Crystal, Space group, System, Method, Remark, Result
diamond-cubic Ge, Fd-3m, "complex of a substitutional Si impurity and a Li interstitial, at the measured lattice, charge +1, C2v symmetry, local vibrational mode: the 3rd highest of 6", RPBE, -, "harmonic vibrational frequency (64-site supercell, single k-point) 376 cm⁻¹"
gaseous CoCp(C4H6), -, name: (butadiene)(cyclopentadienyl)cobalt, r2SCAN-D4//ωB97X-D3(BJ), not checked against measurements; a ground state's spin is unsure, VDE of the rearranged anion 1.07 eV
wurtzite AlN, -, "Ca at the Al position, charge +1, spin 1, about Cs symmetry, nucleus: Al with 4 N at 1.87 to 1.90 Å, 4.54 Å from the atom with the most spin, mean of 2 alike", r2SCAN on HSE06 geometries, -, ²⁷Al nuclear quadrupole coupling constant (NQCC) -2.39 MHz; spin density integrated over the atom's Voronoi cell 0.005 electrons
wurtzite GaN, -, "complex of Ca at the Ga position and a Li interstitial, charge +1, spin 1/2, about Cs symmetry, nucleus: N with 3 Ga at 1.96 to 2.00 Å and 1 Ca at 2.17 Å, with the most spin", HSE06, -, smallest-magnitude principal value of the ¹⁴N hyperfine tensor -3.07 MHz; ¹⁴N HFC principal value Aii (second largest in magnitude) -3.12 MHz; ¹⁴N HFC tensor principal value of greatest magnitude 106 MHz; core spin-polarisation contribution to the ¹⁴N Fermi contact term -36.8 MHz
an extra B atom in amorphous Ti60Ni40, -, "in one cell, at the most stable site, with nearby atoms Ni 2.17, Ti 2.33, Ti 2.34, Ti 2.38, Ti 2.43, Ti 2.43, Ti 2.43, Ti 2.47, Ti 2.97 Å away, without zero-point energy", RPBE on rescaled r2SCAN geometries, "not checked against measurements; a site's energy may be too low, if the glass itself settled; a most stable site has a host atom moved to another place, and a lower one may have been missed; a learned potential made the glass", "minimum solution energy over sites, per atom, relative to α-rhombohedral B -1.17 eV"
hexagonal BN, -, "complex of a B antisite on the N site and Mg at the B position, at the measured lattice, charge 0, spin 1/2, about C1 symmetry, nucleus: Mg with 3 N at 1.92 to 2.15 Å, part of the defect, 2.28 Å from the atom with the most spin", HSE06, -, ²⁵Mg quadrupolar coupling constant CQ 19.9 MHz; EFG asymmetry parameter η 0.04; spin density integrated over the atom's Voronoi cell 0.074 electrons; PAW-sphere s spin population of the atom 0.008 electrons; p-projected spin magnetization within the atom's PAW sphere 0.010 electrons; d contribution to the site's PAW-sphere spin magnetisation 0.003 electrons
the reaction SiH3CH3* → CH3* + SiH3* on Ni/Si-terminated NiSi(111) precovered with 2.6 PF3 per nm², -, 1.16 nm² cell, harmonic transition-state theory on RPBE//rev-vdW-DF2, -, "log10 of the reverse rate coefficient in s⁻¹ per surface site at 300 °C, for unit coverages of the reacting species -12.2; log₁₀ of the reaction probability per gas-surface collision at 300 °C, without blocking by the layer -23.3"
4H-SiC, P63mc, "Si on C's site next to Ti on Si's site, 4H polytype, charge +3, spin 1/2, on the quasi-cubic site of C and the quasi-cubic site of Si, about Cs symmetry, nucleus: Ti with 2 Si at 2.25 to 2.29 Å and 4 C at 2.33 to 2.63 Å, part of the defect and with the most spin", DD-PBE0 on HSE06 geometries, "transition-metal guests' couplings missed their lab check; the ground state is unsure; the orbital term is left out, and may be large", A_dip(⁴⁷Ti) (A∥ = A_iso + 2A_dip) 8.28 MHz
Al(CH3CH(CH2)CH3)(acac) adsorbed on Al-terminated Ni2Al3(10-11), -, acac: acetylacetonate, optB88-vdW//rev-vdW-DF2, the same calculation in rev-vdW-DF2 missed its lab check, formation energy w.r.t. Al(s) + CH4(g) + H2O(g) + H2(g) 3.04 eV
bare Al(111) surface, -, "ordered monolayer of the carboxylic acid C19H38O2 (R-COOH → RCOO* + ½ H2, R = octadecyl), 4.15 molecules per nm², 2 per cell", rev-vdW-DF2, -, total number of gauche linkages in the tails 0 per cell; ⟨N_bonds⟩ (molecule–surface) 2 per molecule; average distance from the adsorbate's O to the surface Al atoms it is bonded to 1.93 Å
CCO* → C2* + O* on Rh(111) already carrying 3.0 × 10¹⁴ CHC/cm², -, 1.01 nm² cell, rev-vdW-DF2, -, "length of the breaking C-O bond in the transition state 1.88 Å; imaginary frequency of the transition state (magnitude, rigid slab) 467 cm⁻¹; Q_ads^TS (Bader, net) -1.11 e; ZPE correction to Ea,fwd -0.08 eV"
InAlP2, P-4m2, Co interstitial, r2SCAN, -, cobalt Bader net charge at a total defect charge of +2 0.57 e; cobalt Bader net charge at a total defect charge of +1 0.34 e; cobalt Bader net charge at a total defect charge of 0 -0.01 e; cobalt Bader net charge at a total defect charge of -1 -0.26 e
HfZrO4, Pc, "complex of Al at the Zr position and F at the O position, polar orthorhombic phase, Hf and Zr in alternate (001) planes, charge +1, spin 1/2, on the O site with 2 Hf and 1 Zr at a mean 2.11 Å, about C1 symmetry, nucleus: Al with 5 O at 1.87 to 1.97 Å, part of the defect, 1.89 Å from the atom with the most spin", HSE06, "a lower, rearranged state exists; the isotropic part lacks core polarization", smallest-magnitude principal value of the ²⁷Al hyperfine tensor -32.1 MHz; ²⁷Al principal hyperfine constant Aii (middle in magnitude) -34.1 MHz; largest-magnitude principal component of A(²⁷Al) -35.2 MHz
bare Ir(111), -, "ordered monolayer of the carboxylic acid C11H5F17O2 (R-COOH → RCOO* + ½ H2, R = 1H,1H,2H,2H-perfluorodecyl), 3.14 molecules per nm², 2 per cell", rev-vdW-DF2, this kind of calculation missed its lab check; such tilts were far too large, mean tilt angle θ of the tails relative to the surface normal 41 deg
monoclinic Ga2O3, -, "complex of Ca at the Ga position and a missing O atom, on the O site with 3 Ga neighbours at a mean 1.91 Å and the Ga site with 6 O neighbours at a mean 2.00 Å, net spin 1 μB at charge 0 and 0 μB at charge -1, in a metastable form at charge -1", r2SCAN + one-dimensional multiphonon theory with HSE06 coupling, "one charge is never the lowest (negative U); near or past the s-wave limit, so it only shows fast capture; such values missed their lab check badly, and real capture can be far faster", "direct NMP electron capture cross section, 300 K, charge state 0 7.6e-14 cm²"
the aqueous cleavage of the Hf-O bond of HfF3-OHf(OH)3 (a cluster model of HfO2) by H3PO4, -, "3 further explicit waters, etchant at 1 mol/L, a path on which the metal first binds the new group", PBE0-D3(BJ)/SMD//B3LYP-D4, "this method missed its lab check; in ωB97M-V/SMD it lies below a neighboring minimum, so is no barrier from that side; includes the metal's uptake of water; the metal may hold too few waters; forms with a further bridge, which can be much lower, were left out", Gibbs free energy change at 25 °C from the separated reactants to transition state 1 (Hf-O bond-forming step) -93.8 kJ mol⁻¹
"Pca2₁ Hf0.5Zr0.5O2 with 6.25% Mg on cation sites, compensated by vacancies on 3.12% of O sites", -, "clamped to the polar phase's (001) plane at 0% biaxial strain, in its own lowest orientation, one quasi-random Hf15Zr15Mg2O62 cell", r2SCAN+rVV10, -, average effective coordination number of O 3.4; average bond length of O 2.129 Å
cation-codoped polar orthorhombic ZrO2 containing La (6.25% of cation sites) and Ta (6.25% of cation sites), -, "clamped to the polar phase's (001) plane at -2% biaxial strain, in its own lowest orientation, one quasi-random Zr28La2Ta2O64 cell", r2SCAN+rVV10, -, average effective coordination number of La 6.8; average bond length of La 2.370 Å; average effective coordination number of Zr 6.7; average bond length of Zr 2.145 Å; average effective coordination number of Ta 6.4; average bond length of Ta 2.042 Å
single P-for-S substitution in a freestanding 2H-MoS2 monolayer strained in plane to εxx = εyy = +2%, -, -, r2SCAN+rVV10, such values missed their lab check, (+/0) charge transition level above the VBM -0.29 eV; (+/0) charge transition level below the CBM 1.58 eV; ε(+1/0) − E_vac -6.30 eV; (0/-) charge transition level above the VBM 0.51 eV; (0/-) charge transition level below the CBM 0.79 eV; ε(0/-1) − E_vac -5.51 eV
surface reaction BH2N(C(CH3)(NCH3))(CH3)(ads) → BHN(C(CH3)(NCH3))(CH3)(ads) + H(ads) on Cu(111), -, -, rev-vdW-DF2, "this method missed its lab check; a lower, chelated state may have been missed", activation barrier relative to the adsorbed reactant 0.72 eV
HCO adsorbed on Mo(110) precovered with 1.1 PhMe per nm², -, 1.75 nm² cell, RPBE//rev-vdW-DF2, the same calculation in rev-vdW-DF2 missed its lab check on clean surfaces; the clean surface's cell may differ in width, weakening of adsorption relative to the clean surface (positive if weaker) 0.00 eV
Zr(CH3)F3* + H* → ZrF3* + CH4* on Al-terminated D0₂₃-ZrAl3(110), -, -, rev-vdW-DF2, this method puts whole depositions too far uphill, reaction energy at infinite separation of the adsorbed species 0.47 eV
WSi2, I4/mmm, "cadmium impurity atoms dissolved, rich limits set by the pure elements or spontaneous vacancies, ignoring other compounds", RPBE on r2SCAN geometries, "not checked against measurements; may not be converged with the cell's size; a lower, disordered structure isn't counted; this route is in doubt", "equilibrium Ea for interstitial diffusion from the ground-state site, W-rich 6.92 eV; equilibrium Ea for interstitial diffusion from the ground-state site, Si-rich 6.47 eV"
gas-phase protolysis Si(CH3)3(N(CH3)2) + CH3SH → Si(CH3)2(N(CH3)2)(SCH3) + CH4, -, -, ωB97X-D3(BJ), -, Si-S bond length in the first product (bond formed by the reaction) 2.14 Å; Mayer bond order of the new Si-S bond in the first product 1.11; Hirshfeld partial charge on the Si atom of the first product 0.37 e; d(H–C) of the new bond in the second product 1.10 Å; MBO of the newly formed H–C bond in product 2 1.00
supported Mn_5 cluster on bare ZrN(100), -, "lowest form found, unreacted with the surface", PBEsol, the same calculation in r2SCAN+rVV10 missed its lab check, binding energy per atom relative to isolated adatoms (positive = bound) 1.00 eV; dissociation energy for loss of one atom as an isolated adatom 1.73 eV; Eb/n relative to isolated gas-phase atoms (positive = bound) 3.30 eV; energy to split into supported clusters of 3 and 2 atoms 2.21 eV
amorphous In-Ga-Zn-O (In:Ga:Zn = 5:1:6), -, "O atom (bonded to 2 In and 1 Zn; 3.59 Å from the defect) at an O vacancy (charge 0; the missing O was bonded to 1 In and 3 Zn; nearest metals In at 1.8 Å, Zn at 1.9 Å, Zn at 2.1 Å, Zn at 2.7 Å and Zn at 3.7 Å)", HSE06 on r2SCAN geometries, such values missed their lab check; a learned potential made the glass, C_Q(¹⁷O) 3.63 MHz
cubic Y2O3, Ia-3, "Cu at the Y position, on the Y site with 6 O neighbours at a mean 2.28 Å, net spin 1 μB at charge +1 and 2 μB at charge 0, in a metastable form at charge +1", r2SCAN, may be a broken-symmetry spin state; the host also self-traps holes; such energies were too low in their lab check, vertical photoionisation energy for hole release from charge state +1 1.11 eV
tetragonal rutile SnO2, -, "Ir at the Sn position, charge +2, spin 1/2, about D2h symmetry, nucleus: Ir with 6 O at 1.87 to 1.95 Å, part of the defect and with the most spin", HSE06, -, spin density integrated over the atom's Voronoi cell 0.569 electrons; PAW-sphere s spin population of the atom 0.029 electrons; p-projected spin magnetization within the atom's PAW sphere 0.004 electrons; d contribution to the site's PAW-sphere spin magnetisation 0.584 electrons
CaCuSn, Imm2, "r2SCAN structure, axes a < c < b", HSE06 + Boltzmann transport with a constant relaxation time, the same calculation in r2SCAN missed its lab check on Hall coefficients for a constant mean free path; so anisotropic that a polycrystal's value can lie far from the mean, "295 K ordinary Hall coeff. (low field, B along a, − for electrons, + for holes) 6.64 ×10⁻¹⁰ m³/C; low-field ordinary Hall constant at 295 K for a field applied along the b direction (positive if hole-like) 12.9 ×10⁻¹⁰ m³/C; low-field ordinary Hall coefficient RH at 295 K for B ∥ c 5.13 ×10⁻¹⁰ m³/C; direction-averaged ordinary low-field Hall coefficient RH at 295 K (negative for electrons) 8.23 ×10⁻¹⁰ m³/C"
β-phase ZrF4(100), -, "ligand transfer F* + HBr → Br* + HF, which hands Br to a top Zr atom (originally bonded to 6 F), 1.54 nm² cell", r2SCAN+rVV10, -, "ΔZPE of activation from the adsorbed state -0.05 eV; zero-point correction to the apparent activation barrier, measured from the separated reactants 0.01 eV; ZPE contribution to the adsorption energy of the unreacted adsorbed state 0.06 eV; zero-point vibrational energy correction to the overall reaction energy, separated reactants to separated products 0.06 eV"
"hydroxylated α-Al2O3(0001), with 15.3 bridging OH per nm²", -, "Si atom (in Cl4Si2; bonded to 3 Cl and Si) of the adsorbed product of the step O-H* + O-Si(SiCl3)Cl2* → (O)2Si(SiCl3)Cl* + HCl (earlier: Si2Cl6 binds at O-H and loses Cl as HCl; SiCl3 = trichlorosilyl), coverage 0.73 per nm²", HSE06 ΔSCF on r2SCAN+rVV10 geometries, not checked against measurements; the product may have lower forms, Si 2p3/2 XPS chemical shift referenced to the Si atom bonded to Si and 3 Cl in the free Si2Cl6 molecule -2.13 eV
substitutional Hf on the Si site near the Si(001) surface covered with HfO2, -, "8.1 Å into the Si from interface 2, the lower (001) face of Si against HfO2, at a site bonded to 4 Si", HISS, one site in one model; includes a wider rearrangement of the stack; its depth differs with its charge, +2/0 CTL with respect to the VBM of Si 0.01 eV